Compound; Case; Method; Remark; Result
borosilicate glass (4 B : 15 Si) with a single Zn interstitial; net charge +2, Fermi energy at midgap, cell average over ground-state sites; DD-PBE0 on r²SCAN geometries; "not checked against measurements; the glass is a bond-switching model"; incorporation energy relative to an isolated Zn atom 0.40 eV
SiH₂Cl* → SiHCl* + H* on Mo(111); -; RPBE//rev-vdW-DF2; "only an estimate, as no saddle converged; a reactant or product has no intact minimum; further bonds break past the saddle"; Ea from the adsorbed reactant 0.22 eV
SiH₃* on Rh(211); slab cell with a surface area of 1.07 nm²; r²SCAN+rVV10//rev-vdW-DF2; "at best metastable in rev-vdW-DF2; the slab's lower magnetic state isn't used"; average formation energy per adsorbate with respect to SiH₄ and H₂ gases, 0.9 adsorbates/nm² -2.86 eV
amorphous SiO2 with 4.1 OH per nm², carrying the product of O-H* + Mo(PhEt)2 → O-Mo(PhEt)(PhEt·H)*; reaction Mo(PhEt)(PhEt·H)* + H2 → MoH(PhEt)* + PhEt·H2, 1.45 nm² supercell, gas pressure 10 Pa; transition-state theory on r²SCAN+rVV10; "not checked against measurements; a lower path may exist; one patch of a glass that a learned potential made; the precursor's own reaction is doubtful; the slab has a lower form; with estimated vibrations"; "kB T² d ln k/dT for the reaction from the adsorbed state at 250 °C 0.85 eV; log10 A (s⁻¹), reaction from the adsorbed state, 250 °C 11.2; log10 of the first-order rate constant for reaction of the adsorbed species, in s⁻¹, at 250 °C 3.1; log10 of the reverse rate constant in s⁻¹ at 250 °C 10.3; base-10 logarithm of the reactive sticking coefficient, 250 °C -13.9"